DFT results

r2SCAN+rVV10 predicts that scheelite ZrGeO4 has a shear modulus G of 100 GPa and a Young's modulus of elasticity of 262 GPa.

r2SCAN predicts that La2ThGe2(110) surface in P4/mbm, tetragonal has a surface formation energy of 1.1 J/m^2.